When a (110)-oriented MnAuAg surface in No. 107 (4.7 Å film) is calculated with DFT (PBEsol), the E_surf is 1.20 J/m^2.